| Crystal | System | Functional | Remark | Segregation energy from the film center, negative if favorable [eV per Nd] |
|---|---|---|---|---|
| freestanding (-111)-oriented monoclinic Hf0.5Zr0.5O2 (P21/c) thin film with a thickness of 6 cation layers | Hf/Zr alternating plane by plane, clean surfaces, 2 substitutional Nd at Hf sites with 1 O vacancy in a 44 Å² lateral cell, dopants in the surface cation layer | r2SCAN on r2SCAN+rVV10 geometries | the same calculation in r2SCAN+rVV10 missed its lab check | -1.311 |